{"compound": "Σ85 (920)[001] symmetric tilt grain boundary in fcc Cu", "method": "PBEsol + Landauer transport", "remark": "the same calculation in r2SCAN missed its lab check", "area-normalized resistance [fΩ m²]": 0.121, "R̄ [%]": 12.1, "Landauer G/A [×10¹⁵ S/m²]": 0.9994}
{"compound": "Σ27 (552)[1-10] symmetric tilt grain boundary in bcc W", "method": "r²SCAN + Landauer transport", "remark": "this method missed its lab check", "area-normalized resistance [fΩ m²]": 1.77, "R̄ [%]": 59.4, "Landauer G/A [×10¹⁵ S/m²]": 0.3352}
{"compound": "Σ29 (423)[11-2] symmetric tilt grain boundary in bcc Mo", "method": "LAK + Landauer transport", "remark": "the same calculation in r2SCAN missed its lab check", "area-normalized resistance [fΩ m²]": 0.881, "R̄ [%]": 50.3, "Landauer G/A [×10¹⁵ S/m²]": 0.5717}
{"compound": "the Σ67 (337)[1-10] symmetric tilt grain boundary in fcc Ir", "method": "r²SCAN + Landauer transport", "remark": "this method missed its lab check; may not be converged", "area-normalized resistance [fΩ m²]": 0.603, "R̄ [%]": 55.0, "Landauer G/A [×10¹⁵ S/m²]": 0.9117}
{"compound": "asymmetric 43.1° grain boundary (3 -15 5)/(13 -9 3) (Σ37) in CsCl-type NiAl", "method": "LAK + Landauer transport", "remark": "the same calculation in r2SCAN missed its lab check on pure metals' clean boundaries", "area-normalized resistance [fΩ m²]": 0.991, "average reflection probability R for electrons incident from the (3 -15 5) grain [%]": 49.6, "average reflection probability R for electrons incident from the (13 -9 3) grain [%]": 51.1, "Landauer G/A [×10¹⁵ S/m²]": 0.5079}
{"compound": "the asymmetric 21.8° grain boundary (1 -5 3)/(1 -17 5) (Σ21) in CsCl-type IrAl", "method": "r²SCAN + Landauer transport", "remark": "this method missed its lab check on pure metals' clean boundaries; may not be converged", "area-normalized resistance [fΩ m²]": 6.32, "average reflection probability R for electrons incident from the (1 -5 3) grain [%]": 66.2, "average reflection probability R for electrons incident from the (1 -17 5) grain [%]": 66.8, "Landauer G/A [×10¹⁵ S/m²]": 0.1053}